Computed values

## MgSnP (10-11) in R-3m, d_slab = 7.6 Å
MGGAC results
electronic DOS in a window of about ±0.2 eV centered on the Fermi energy: 0.354 states/eV per atom